Q: What does r2SCAN give for P on O's site in InGaZnO4 (space group P2/m) (Ga and Zn ordered in rows, charge -1, Cs symmetry, atom: the defect's P, with 1 Zn and 3 In as neighbours) (remark: the structure may be metastable in r2SCAN)?
A: The single-atom (Einstein) wavenumber (stiffest axis, with all other atoms held) is 494 cm-1, the single-atom (Einstein) wavenumber (middle axis, with all other atoms held) is 350 cm-1 and the single-atom (Einstein) wavenumber (softest axis, with all other atoms held) is 334 cm-1.